r²SCAN gives an O vacancy with added 2 F near the interface of amorphous SiO2 on amorphous InGaZnO4 (1.3 Å into the amorphous InGaZnO4 from interface 1) (remark: one site in one model; not checked against measurements) a binding energy (positive if bound) relative to 2 free F atoms (charge 0 before and after) of 9.72 eV.